Calculations on Y_Sr in potassium strontium vanadate (space group Pnma, No. 62) (1 in 4) with AM05 (remark: doubtful: it includes the strain energy of another functional's geometry) yield a substitution energy of 0.58 eV.

Calculations on a (010) thin film of indium(III) antimonide (about 9 Å thick) with DFT (PBE) (remark: doubtful) yield a density of states within about 0.2 eV of the Fermi level of 0.371 states/eV per atom.